Computed values

According to GGA-PBEsol, cubic ordered Hf0.5Zr0.5Mn2 (F-43m, no. 216) ([110] axis strained uniaxially by -1%) has a mass density of 9.898 g cm⁻³, a mean nearest-neighbour distance of 2.566 Å, a shortest Zr nearest-neighbour distance of 2.844 Å, a longest Zr–X distance (X = first-shell neighbor) of 2.997 Å and a ⟨ε_⊥⟩ of 0.387 %.
According to HSE06+D3, SO2Cl2 (Fdd2) (at 4 GPa) (remark: doubtful: it relaxed to a cell whose proportions differ from the given one's by over 8%; without LO-TO splitting) has a maximum zone-center phonon frequency (no LO-TO splitting) of 1428 1/cm.
According to HSE, monoclinic Rb2PdAsP (P21/m, no. 11) (+2.4% equibiaxial strain in (001), other strain components zero) has a calculated E_g^dir of 2.040 eV.
At the HSE level, trigonal Hg3Zn3S4Se2 (P3m1, no. 156) shows a calculated E_g^dir of 1.232 eV.
At the MS2 level, tetragonal RhPdZnAl (P4mm, no. 99) ([110] axis strained uniaxially by +1.5%) shows a N(E) within ~0.2 eV of E_F of 0.275 states/eV per atom and an avg. Fermi velocity v_F of 6.278 10⁵ m/s.
According to GGA-PBEsol, rhombohedral Sn3AsO4F3 (R3, no. 146) has a minimum optical phonon frequency ω_min at the Γ point (imaginary modes negative) of 59.98 1/cm, a mean electronic dielectric constant ε_∞ of 3.824, a long-wavelength index of refraction (isotropic average) of 1.956 and an optical birefringence (extraordinary minus ordinary) of 0.050.
At the GFN1-xTB (tight binding) level, Ga4P2AsSb (P-4m2) shows a modulus of rigidity (Hill average) of 29.22 GPa, a Young's modulus (Voigt–Reuss–Hill average) of 75.91 GPa, a C11 of 105.2 GPa, a C12 of 35.65 GPa, a C13 of 48.23 GPa and a C33 of 92.14 GPa.
At the r²SCAN level, Na2TlInI4 (P2/m) shows a volume of 39 A^3/atom.
At the HSE level, Sc2CF2 MXene (in the unit cell of In2CF2) shows a calculated E_g^dir of 2.683 eV.
At the r2SCAN+D3(BJ) level, tetragonal LiZn2ScO4 (I-42m, no. 121) shows a minimum optical phonon frequency ω_min at the Γ point (imaginary modes negative) of 152.1 1/cm, a mean electronic dielectric constant ε_∞ of 3.674, a long-wavelength index of refraction (isotropic average) of 1.917 and an optical birefringence (extraordinary minus ordinary) of 0.031.
According to HSE, rhombohedral V2GaN (R-3m, no. 166) has a volume of 12 A^3/atom.
At the HSE level, tetragonal TiW5Sb2 (P-4m2, no. 115) shows a calculated band gap of 0.0 eV.
According to HSE, hexagonal CsAgS (P-6m2, no. 187) has a calculated band gap of 1.5 eV.
According to optB88-vdW, D022 NbAl3 (I4/mmm) (-1.6% biaxial strain in the (110) plane) has a volume of 16 A^3/atom.
At the r2SCAN-L level, cubic MnRhPtGa (F-43m, no. 216) shows a N(E) within ~0.2 eV of E_F of 0.416 states/eV per atom, an avg. Fermi velocity v_F of 5.289 10⁵ m/s, a spin polarization P close to the Fermi level of 4.77 % and a highest spin magnetic moment among all atomic sites of 3.863 Bohr magnetons.
At the r²SCAN level, orthorhombic Y3Lu3Al2O2 (Fmmm, no. 69) shows a mean interatomic distance between lutetium and its 2 nearest neighbouring atoms of 2.273 Å.
At the PET-OMat-S (machine-learned potential) level, rhombohedral ordered Mg0.4Hg0.4Zn0.2S (R3m, no. 160) shows a modulus of rigidity (Hill average) of 19.75 GPa, a Young's modulus (Voigt–Reuss–Hill average) of 52.88 GPa, a C11 of 85.57 GPa, a C12 of 41.55 GPa, a C13 of 35.51 GPa and a C33 of 95.23 GPa.
At the MS-B86bl level, orthorhombic PrNiB2 (Amm2, no. 38) (remark: not the ground state) shows a volume of 15 A^3/atom.
At the HSE level, orthorhombic HfNb2Si6 (C222, no. 21) shows a N(E) within ~0.2 eV of E_F of 0.183 states/eV per atom.
At the PBEsol+D3(BJ) level, hexagonal NaBeAs (P-6m2, no. 187) shows a hole effective mass m_h* harmonically averaged over directions of 0.491 m0, a modulus of rigidity (Hill average) of 33.71 GPa, a Young's modulus (Voigt–Reuss–Hill average) of 83.00 GPa, a relative total energy (P63/mmc phase taken as zero) of 28.18 meV per atom and a Voigt-Reuss-Hill Poisson ratio ν_VRH of 0.231.
At the GGA-PBEsol level, rhombohedral MgHg6Te7 (R3m, no. 160) ([0001] axis strained uniaxially by +1.6%) shows a volume of 35 A^3/atom.
According to GGA-PBEsol, tetragonal Cs2Li4BrCl5 (I-42m, no. 121) has a K_0 of 22 GPa.
According to revTPSS, rhombohedral ordered Sc0.4In0.4Ga0.2N (R-3m, no. 166) has a calculated band gap of 1.6 eV.
At the optB88-vdW level, Pt3SeS3Te2 (P3m1) (+2.4% biaxial strain in the (0001) plane) shows a N(E) within ~0.2 eV of E_F of 0.413 states/eV per atom.